First-principles data

Q: What does PBEsol give for B<sub>2</sub>Co<sub>2</sub>Sc in I4/mmm?
A: The ρ<sub>el</sub>-ph (T = 300 K, lowest-resistivity direction) is 6.54 μΩ·cm, the resistivity anisotropy ρ<sub>max</sub>/ρ<sub>min</sub> is 1.87 and the electrical resistivity of a square nanowire 8 nm wide at 300 K is 14.2 μΩ·cm.

Task: estimate the PBEsol result for Be<sub>3</sub>Cu<sub>2</sub>Zr in P6/mmm.
Answer: ρ<sub>el</sub>-ph (T = 300 K, lowest-resistivity direction) 10.38 μΩ·cm, resistivity anisotropy ρ<sub>max</sub>/ρ<sub>min</sub> 2.37, phonon-limited electrical resistivity at 77 K from the Ziman formula 1.97 μΩ·cm, temperature coefficient of resistivity (TCR) due to electron-phonon scattering at 300 K 0.409 % per K, Drude transport lifetime τ<sub>tr</sub> at T = 300 K 12.8 fs and plasma frequency (PBEsol) 4.76 eV

Q: What does PBEsol give for HfSe in P6<sub>3</sub>/mmc?
A: The ρ<sub>el</sub>-ph (T = 300 K, lowest-resistivity direction) is 24.17 μΩ·cm, the resistivity anisotropy ρ<sub>max</sub>/ρ<sub>min</sub> is 1.00, the phonon-limited electrical resistivity at 77 K from the Ziman formula is 4.22 μΩ·cm, the temperature coefficient of resistivity (TCR) due to electron-phonon scattering at 300 K is 0.36 % per K, the Drude transport lifetime τ<sub>tr</sub> at T = 300 K is 16.1 fs and the plasma frequency (PBEsol) is 3.55 eV.

Task: estimate the r2SCAN result for Au<sub>2</sub>BiMg<sub>3</sub> in P4/mmm.
Answer: ρ<sub>el</sub>-ph (T = 300 K, lowest-resistivity direction) 11.14 μΩ·cm, resistivity anisotropy ρ<sub>max</sub>/ρ<sub>min</sub> 1.89, phonon-limited resistivity at 77 K from the Ziman formula (r2SCAN) 3.04 μΩ·cm, phonon-limited (1/ρ)(dρ/dT) at T = 300 K from r2SCAN 0.34 % per K, r2SCAN Drude scattering time τ at 300 K 6.2 fs and r2SCAN plasma frequency 7.76 eV

Task: estimate the PBEsol result for PSn in I4mm.
Answer: ρ<sub>el</sub>-ph (T = 300 K, lowest-resistivity direction) 5.59 μΩ·cm, resistivity anisotropy ρ<sub>max</sub>/ρ<sub>min</sub> 5.05, phonon-limited electrical resistivity at 77 K from the Ziman formula 1.01 μΩ·cm, temperature coefficient of resistivity (TCR) due to electron-phonon scattering at 300 K 0.376 % per K, Drude transport lifetime τ<sub>tr</sub> at T = 300 K 11.5 fs and plasma frequency (PBEsol) 7.47 eV

Q: What does PBEsol give for BaRh2B2 in I4/mmm?
A: The ρ<sub>el</sub>-ph (T = 300 K, lowest-resistivity direction) is 19.13 μΩ·cm, the resistivity anisotropy ρ<sub>max</sub>/ρ<sub>min</sub> is 1.97, the phonon-limited electrical resistivity at 77 K from the Ziman formula is 2.77 μΩ·cm, the temperature coefficient of resistivity (TCR) due to electron-phonon scattering at 300 K is 0.42 % per K, the Drude transport lifetime τ<sub>tr</sub> at T = 300 K is 21.1 fs and the plasma frequency (PBEsol) is 3.19 eV.

Q: What does PBEsol give for Pt<sub>2</sub>Zn in I4/mmm?
A: The ρ<sub>el</sub>-ph (T = 300 K, lowest-resistivity direction) is 3.48 μΩ·cm, the resistivity anisotropy ρ<sub>max</sub>/ρ<sub>min</sub> is 1.90, the phonon-limited electrical resistivity at 77 K from the Ziman formula is 0.79 μΩ·cm, the temperature coefficient of resistivity (TCR) due to electron-phonon scattering at 300 K is 0.349 % per K, the Drude transport lifetime τ<sub>tr</sub> at T = 300 K is 21.6 fs and the plasma frequency (PBEsol) is 7.40 eV.

Task: estimate the PBEsol result for BaGa<sub>4</sub> in I4/mmm.
Answer: ρ<sub>el</sub>-ph (T = 300 K, lowest-resistivity direction) 16.11 μΩ·cm, resistivity anisotropy ρ<sub>max</sub>/ρ<sub>min</sub> 1.94, phonon-limited electrical resistivity at 77 K from the Ziman formula 3.57 μΩ·cm, temperature coefficient of resistivity (TCR) due to electron-phonon scattering at 300 K 0.35 % per K, Drude transport lifetime τ<sub>tr</sub> at T = 300 K 10.8 fs and plasma frequency (PBEsol) 4.85 eV

Q: What does r2SCAN give for PdAu2Hg in P4/mmm?
A: The ρ<sub>el</sub>-ph (T = 300 K, lowest-resistivity direction) is 4.78 μΩ·cm, the resistivity anisotropy ρ<sub>max</sub>/ρ<sub>min</sub> is 2.59, the phonon-limited resistivity at 77 K from the Ziman formula (r2SCAN) is 1.29 μΩ·cm, the phonon-limited (1/ρ)(dρ/dT) at T = 300 K from r2SCAN is 0.342 % per K, the r2SCAN Drude scattering time τ at 300 K is 24.4 fs and the r2SCAN plasma frequency is 5.77 eV.

Q: What does PBEsol give for Ag<sub>2</sub>LaSi<sub>2</sub> in I4/mmm?
A: The ρ<sub>el</sub>-ph (T = 300 K, lowest-resistivity direction) is 12.58 μΩ·cm, the resistivity anisotropy ρ<sub>max</sub>/ρ<sub>min</sub> is 1.02, the phonon-limited electrical resistivity at 77 K from the Ziman formula is 1.85 μΩ·cm, the temperature coefficient of resistivity (TCR) due to electron-phonon scattering at 300 K is 0.37 % per K, the Drude transport lifetime τ<sub>tr</sub> at T = 300 K is 19.9 fs and the plasma frequency (PBEsol) is 4.39 eV.

Task: estimate the PBEsol result for Sr2Pt in R-3m.
Answer: ρ<sub>el</sub>-ph (T = 300 K, lowest-resistivity direction) 20.84 μΩ·cm, resistivity anisotropy ρ<sub>max</sub>/ρ<sub>min</sub> 1.10, phonon-limited electrical resistivity at 77 K from the Ziman formula 4.97 μΩ·cm, temperature coefficient of resistivity (TCR) due to electron-phonon scattering at 300 K 0.34 % per K, Drude transport lifetime τ<sub>tr</sub> at T = 300 K 33.1 fs and plasma frequency (PBEsol) 2.62 eV

Task: estimate the PBEsol result for CaPPd<sub>5</sub> in P4/mmm.
Answer: ρ<sub>el</sub>-ph (T = 300 K, lowest-resistivity direction) 9.11 μΩ·cm, resistivity anisotropy ρ<sub>max</sub>/ρ<sub>min</sub> 1.27, phonon-limited electrical resistivity at 77 K from the Ziman formula 1.67 μΩ·cm, temperature coefficient of resistivity (TCR) due to electron-phonon scattering at 300 K 0.366 % per K, Drude transport lifetime τ<sub>tr</sub> at T = 300 K 31.7 fs and plasma frequency (PBEsol) 3.81 eV

Q: What does PBEsol give for Ta2AlC MAX phase in P63/mmc?
A: The ρ<sub>el</sub>-ph (T = 300 K, lowest-resistivity direction) is 9.56 μΩ·cm, the resistivity anisotropy ρ<sub>max</sub>/ρ<sub>min</sub> is 5.08 and the electrical resistivity of a square nanowire 8 nm wide at 300 K is 18.1 μΩ·cm.

Q: What does PBEsol give for In<sub>2</sub>Ni<sub>3</sub>Sb in P-6m2?
A: The ρ<sub>el</sub>-ph (T = 300 K, lowest-resistivity direction) is 4.67 μΩ·cm, the resistivity anisotropy ρ<sub>max</sub>/ρ<sub>min</sub> is 5.23 and the electrical resistivity of a square nanowire 8 nm wide at 300 K is 10.0 μΩ·cm.

Task: estimate the r2SCAN result for KRh2P2 in I4/mmm.
Answer: ρ<sub>el</sub>-ph (T = 300 K, lowest-resistivity direction) 13.55 μΩ·cm, resistivity anisotropy ρ<sub>max</sub>/ρ<sub>min</sub> 20.64, phonon-limited resistivity at 77 K from the Ziman formula (r2SCAN) 2.38 μΩ·cm, phonon-limited (1/ρ)(dρ/dT) at T = 300 K from r2SCAN 0.39 % per K, r2SCAN Drude scattering time τ at 300 K 20.0 fs and r2SCAN plasma frequency 3.51 eV

Q: What does r2SCAN give for GeSb<sub>3</sub>Zr<sub>2</sub> in P-4m2?
A: The ρ<sub>el</sub>-ph (T = 300 K, lowest-resistivity direction) is 26.23 μΩ·cm, the resistivity anisotropy ρ<sub>max</sub>/ρ<sub>min</sub> is 6.97, the phonon-limited resistivity at 77 K from the Ziman formula (r2SCAN) is 6.40 μΩ·cm, the phonon-limited (1/ρ)(dρ/dT) at T = 300 K from r2SCAN is 0.35 % per K, the r2SCAN Drude scattering time τ at 300 K is 11.4 fs and the r2SCAN plasma frequency is 3.42 eV.

Q: What does PBEsol give for CNaS<sub>2</sub>Zr<sub>2</sub> in P-3m1?
A: The ρ<sub>el</sub>-ph (T = 300 K, lowest-resistivity direction) is 19.72 μΩ·cm, the resistivity anisotropy ρ<sub>max</sub>/ρ<sub>min</sub> is 22.11, the phonon-limited electrical resistivity at 77 K from the Ziman formula is 2.67 μΩ·cm, the temperature coefficient of resistivity (TCR) due to electron-phonon scattering at 300 K is 0.43 % per K, the Drude transport lifetime τ<sub>tr</sub> at T = 300 K is 12.1 fs and the plasma frequency (PBEsol) is 3.74 eV.

Q: What does PBEsol give for SrGaAl in P-6m2?
A: The ρ<sub>el</sub>-ph (T = 300 K, lowest-resistivity direction) is 26.55 μΩ·cm, the resistivity anisotropy ρ<sub>max</sub>/ρ<sub>min</sub> is 2.14 and the electrical resistivity of a square nanowire 8 nm wide at 300 K is 43.5 μΩ·cm.

Task: estimate the PBEsol result for BeGeTh in P6<sub>3</sub>/mmc.
Answer: ρ<sub>el</sub>-ph (T = 300 K, lowest-resistivity direction) 10.75 μΩ·cm, resistivity anisotropy ρ<sub>max</sub>/ρ<sub>min</sub> 1.34, phonon-limited electrical resistivity at 77 K from the Ziman formula 1.54 μΩ·cm, temperature coefficient of resistivity (TCR) due to electron-phonon scattering at 300 K 0.39 % per K, Drude transport lifetime τ<sub>tr</sub> at T = 300 K 44.7 fs and plasma frequency (PBEsol) 3.05 eV

Q: What does PBEsol give for CuLi in R-3m?
A: The ρ<sub>el</sub>-ph (T = 300 K, lowest-resistivity direction) is 5.21 μΩ·cm, the resistivity anisotropy ρ<sub>max</sub>/ρ<sub>min</sub> is 2.14 and the electrical resistivity of a square nanowire 8 nm wide at 300 K is 10.6 μΩ·cm.

Q: What does PBEsol give for CuGeZr in I4/mmm?
A: The ρ<sub>el</sub>-ph (T = 300 K, lowest-resistivity direction) is 12.52 μΩ·cm, the resistivity anisotropy ρ<sub>max</sub>/ρ<sub>min</sub> is 1.21, the phonon-limited electrical resistivity at 77 K from the Ziman formula is 1.78 μΩ·cm, the temperature coefficient of resistivity (TCR) due to electron-phonon scattering at 300 K is 0.37 % per K, the Drude transport lifetime τ<sub>tr</sub> at T = 300 K is 22.7 fs and the plasma frequency (PBEsol) is 4.03 eV.

Q: What does PBEsol give for Al<sub>2</sub>Ba<sub>3</sub>Si<sub>2</sub> in Immm?
A: The ρ<sub>el</sub>-ph (T = 300 K, lowest-resistivity direction) is 48.58 μΩ·cm, the resistivity anisotropy ρ<sub>max</sub>/ρ<sub>min</sub> is 28.91, the phonon-limited electrical resistivity at 77 K from the Ziman formula is 20.20 μΩ·cm, the temperature coefficient of resistivity (TCR) due to electron-phonon scattering at 300 K is 0.36 % per K, the Drude transport lifetime τ<sub>tr</sub> at T = 300 K is 9.3 fs and the plasma frequency (PBEsol) is 2.17 eV.

Q: What does PBEsol give for ClNSc<sub>2</sub> in P6<sub>3</sub>/mmc?
A: The ρ<sub>el</sub>-ph (T = 300 K, lowest-resistivity direction) is 15.71 μΩ·cm, the resistivity anisotropy ρ<sub>max</sub>/ρ<sub>min</sub> is 2.68, the phonon-limited electrical resistivity at 77 K from the Ziman formula is 1.32 μΩ·cm, the temperature coefficient of resistivity (TCR) due to electron-phonon scattering at 300 K is 0.437 % per K, the Drude transport lifetime τ<sub>tr</sub> at T = 300 K is 27.3 fs and the plasma frequency (PBEsol) is 3.01 eV.

Task: estimate the PBEsol result for hexagonal Fe<sub>3</sub>Sn.
Answer: ρ<sub>el</sub>-ph (T = 300 K, lowest-resistivity direction) 13.21 μΩ·cm, average phonon-limited current spin polarization 55 %, absolute value of the average spin polarisation of the phonon-limited current 55 % and highest spin polarisation of the phonon-limited conductivity along any direction 56 %